{"formula": "GeSb2Se4", "sg": "No. 160", "case": "nanosheet, 1 monolayer", "xc": "DFT-LDA", "remark": "doubtful", "ionization energy [eV]": 5.76}
{"formula": "BiSbSe2Te", "sg": "No. 166", "case": "nanosheet, thickness of 2 layers", "xc": "TPSS", "ionization energy [eV]": 5.44}
{"formula": "MgZn3O4", "sg": "Amm2", "case": "(010) surface, 7.9 Å film", "xc": "DFT (PBE)", "ionization energy [eV]": 5.87}
{"formula": "B3BiAsSb", "sg": "No. 156", "case": "(11-20)-oriented surface, slab thickness = 7.3 Å", "xc": "HSE06 hybrid DFT", "ionization energy [eV]": 5.01}
{"formula": "Ga3TeSeS", "case": "nanosheet", "xc": "rSCAN", "ionization energy [eV]": 6.00}
{"formula": "indium monophosphide", "case": "(110)-oriented slab, ca. 8 Å thick", "xc": "PBE0@PBE", "ionization energy [eV]": 5.97}
{"formula": "PdPtBrCl3", "case": "nanosheet", "xc": "DFT (PBEsol)", "ionization energy [eV]": 6.13}
{"formula": "wurtzite GaN", "sg": "P63mc", "case": "(10-10) surface, 11.2 Å film", "xc": "r2SCAN+rVV10", "ionization energy [eV]": 5.92, "experiment": "GaN (P63mc): ionisation energy = 7.5 eV (p-type; sum of electron affinity and band gap)"}
{"formula": "4H-stannic selenide", "case": "nanosheet, thickness of 2 layers", "xc": "DFT-LDA", "ionization energy [eV]": 6.18}
{"formula": "In3GaAlP5", "sg": "No. 44", "case": "(0 1 0)-oriented surface, slab thickness = 8.1 Å", "xc": "DFT (PBEsol)", "ionization energy [eV]": 5.27}
{"formula": "1T-hafnium(IV) selenide", "case": "nanosheet, thickness of 3 layers", "xc": "r2SCAN+rVV10", "ionization energy [eV]": 5.88}
{"formula": "TiSiC2", "sg": "No. 160", "case": "(11-20)-oriented surface, slab thickness = 4.8 Å", "xc": "DFT (PBEsol)", "ionization energy [eV]": 4.22}
{"formula": "La2IrAgSb2", "sg": "No. 160", "case": "(11-20)-oriented surface, slab thickness = 9.5 Å", "xc": "DFT (PBE)", "ionization energy [eV]": 3.55}
{"formula": "Na6SiTe", "sg": "No. 187", "case": "(11-20)-oriented surface, slab thickness = 10.6 Å", "xc": "DFT (PBE)", "ionization energy [eV]": 2.54}
{"formula": "disilicon dinitride oxide", "sg": "No. 36", "case": "(1 1 0)-oriented surface, slab thickness = 14.2 Å", "xc": "RPBE", "ionization energy [eV]": 6.58}
{"formula": "β-GaAlO3", "case": "(0 0 1)-oriented surface, slab thickness = 22.4 Å", "xc": "DFT (PBEsol)", "ionization energy [eV]": 7.06}